When the dissociation of gaseous W(CO)3(NH3) into W(CO)3 and NH3 is calculated with PBE0-D3(BJ)//ωB97X-D3(BJ) (remark: not checked against measurements), the bond dissociation energy at 0 K is 1.62 eV.
When the gas-phase dissociation ZnMe(O2CH) → ZnMe + O2CH is calculated with r2SCAN-D4//ωB97X-D3(BJ) (remark: not checked against measurements), the bond dissociation energy at 0 K is 4.32 eV.
We ran B2GP-PLYP-D3(BJ)//ωB97X-D3(BJ) on the gas-phase dissociation InMe2(SMe) → InMe(SMe) + CH3 (remark: not checked against measurements) and found that its bond dissociation energy at 0 K is 2.58 eV.
When the gas-phase dissociation GaMe2(vinyl) → GaMe2 + C2H3 is calculated with B2GP-PLYP-D3(BJ)//ωB97X-D3(BJ) (remark: not checked against measurements), the bond dissociation energy at 0 K is 3.63 eV.
When the SnF2Cl + Cl channel of gas-phase SnF2Cl2 dissociation is calculated with ωB97M-V//ωB97X-D3(BJ) (remark: not checked against measurements), the bond dissociation energy at 0 K is 3.56 eV.
When the gas-phase dissociation InCl2Br → InCl2 + Br is calculated with PBE0-D3(BJ)//ωB97X-D3(BJ) (remark: not checked against measurements), the bond dissociation energy at 0 K is 3.13 eV.
We ran B2GP-PLYP-D3(BJ)//ωB97X-D3(BJ) on the gas-phase dissociation SiH2(OMe)2 → SiH(OMe)2 + H (remark: not checked against measurements) and found that its bond dissociation energy at 0 K is 3.94 eV.
When the gas-phase dissociation Zn(NH2)2 → Zn(NH2) + NH2 is calculated with PBE0-D3(BJ)//ωB97X-D3(BJ) (remark: not checked against measurements), the bond dissociation energy at 0 K is 3.49 eV.
We ran r2SCAN-D4//ωB97X-D3(BJ) on the SbCl(SH) + Cl channel of gas-phase SbCl2(SH) dissociation (remark: not checked against measurements) and found that its bond dissociation energy at 0 K is 3.35 eV.
When the dissociation of gaseous Ru(CO)3(OH2) into Ru(CO)3 and H2O is calculated with PBE0-D3(BJ)//ωB97X-D3(BJ) (remark: not checked against measurements), the bond dissociation energy at 0 K is 0.93 eV.
When the gas-phase dissociation CoCp(CO)(NH3) → Co(CO)(NH3) + Cp is calculated with r2SCAN-D4//ωB97X-D3(BJ) (remark: not checked against measurements; the double hybrid and the other functionals disagree; a ground state's spin is unsure), the bond dissociation energy at 0 K is 2.71 eV.
We ran CCSD(T)//ωB97X-D3(BJ) on the gas-phase dissociation SO2H2 → S(O)H2 + O (remark: not checked against measurements) and found that its bond dissociation energy at 0 K is 4.34 eV.
When the gas-phase dissociation Ni(CO)3(PMe3) → Ni(CO)2(PMe3) + CO is calculated with ωB97M-V//ωB97X-D3(BJ) (remark: not checked against measurements), the bond dissociation energy at 0 K is 1.11 eV.
When the gas-phase dissociation EtCpH → EtCp + H (parent molecule: 1-ethylcyclopentadiene) is calculated with r2SCAN-D4//ωB97X-D3(BJ) (remark: not checked against measurements), the bond dissociation energy at 0 K is 3.20 eV.
We ran r2SCAN-D4//ωB97X-D3(BJ) on the gas-phase dissociation Ta(NMe2)3 → Ta(NMe2)2 + NMe2 (remark: not checked against measurements) and found that its bond dissociation energy at 0 K is 3.66 eV.
We ran PBE0-D3(BJ)//ωB97X-D3(BJ) on the gas-phase dissociation LaCl3(NHMe2) → LaCl2(NHMe2) + Cl (remark: not checked against measurements) and found that its bond dissociation energy at 0 K is 5.58 eV.